{"formula": "InB3P4", "sg": "#215", "xc": "PET-OMAD-S (machine-learned potential)", "K_0 [GPa]": 125}
{"formula": "ordered Mg0.5Zn0.5O", "sg": "#8", "case": "Cm configuration, 44% heteroatomic pairs", "xc": "MACE-MPA-0 (machine-learned potential)", "formation energy [eV per atom]": -2.17}
{"formula": "BaSrRu2O6", "sg": "#38", "xc": "r2SCAN meta-GGA", "remark": "doubtful: it includes the strain energy of another functional's geometry", "formation energy [eV per atom]": -1.91}
{"formula": "BaSrZr2O6", "sg": "P4/mmm", "xc": "SCAN", "electron effective mass [m_e]": 0.51}